First-principles data

orthorhombic SnGe (Amm2) was studied in PET-OMAD-S (machine-learned potential), where its volume equals 22.7 Å³/atom.
Within HSE06 hybrid DFT, hexagonal CsY$_2$TlTe$_4$ (P$\bar{6}$m2) (+2.4% (0001) biaxial strain) is found to have a lattice constant a of 4.585 Å, a lattice constant c of 16.82 Å, a density of 5.559 g/cm³, a mean distance to the nearest neighbour of 3.263 Å, a shortest distance from Tl to its first shell of neighbours of 3.534 Å and a longest distance from Tl to its first shell of neighbours of 3.534 Å.
Within PET-OMat-S (machine-learned potential), monoclinic Rb$_2$SnPbAsBi (Cm) is found to have a volume of 39.6 Å³/atom.
monoclinic HfSnPt$_2$Te$_8$ (C2/m) was studied in r2SCAN+rVV10, where its mean distance from the Te site to its 3 nearest neighbours equals 2.817 Å.
Within r2SCAN meta-GGA, orthorhombic Si$_2$C$_3$ (Imm2) (remark: doubtful: it includes the strain energy of another functional's geometry) is found to have an energy of formation of 0.48 eV/atom.
Within mBEEF, monoclinic K$_4$ThSe$_4$ (C2/m) is found to have a mean electron mass of 0.69 m_e.
rhombohedral MnRuCoGa (R3m) (at the lattice parameters of MnRuIrGa) was studied in PBEsol+DMFT, where its theoretical band gap equals 0.00 eV.
Within MS-B86bl, monoclinic TiVPtSe$_6$ (Cm) (remark: doubtful: it includes the strain energy of another functional's geometry) is found to have an energy of formation of -0.67 eV/atom.